Computed values

compound; theory; remark; high-frequency relative permittivity (ε_∞); static dielectric constant κ
amorphous 78SnO2·22GeO2; r2SCAN+rVV10; a learned potential made the glass; 4.15; 15.4